Simulation summary

amorphous InGaZnO4, Ga atom (bonded to 4 O; 2.98 Å from the defect) at an O vacancy holding one H (charge -1; as H on metal; the missing O was bonded to 1 In, 1 Ga and 1 Zn; nearest metals Zn at 2.0 Å, In at 2.1 Å, Ga at 2.2 Å, Ga at 2.6 Å and Ga at 2.9 Å)
functional: DFT-r2SCAN
remark: not checked against measurements; a learned potential made the glass; it may ionize in a larger cell; metals trap two of the electrons, and in HSE06 such forms are almost never as stable as charge +1; without the cell's charged background, about 0.2 eV higher per unit of positive charge; with the core hole its sign may differ
Ga 1s BE shift (initial state only) vs. mean Ga BE of the defect-free film: -0.29 eV
initial-state ΔBE(Ga 1s) vs. the same atom without the defect: -0.23 eV